First-principles data

Q: What does B3LYP-D4/C-PCM with no outer waters give for [Co(C<sub>7</sub>H<sub>6</sub>N<sub>2</sub>)(OH)(H<sub>2</sub>O)<sub>3</sub>]⁺ in aqueous solution (trigonal bipyramidal, quartet, ligand bound by 1 ring N, protonated at ring N; ligand, in any protonation state: benzimidazole)?
A: The bond length from Co to the ligand's ring N is 2.040 Å, the bond length from Co to hydroxide is 1.902 Å, the shortest bond length from Co to water is 2.084 Å and the longest bond length from Co to water is 2.288 Å.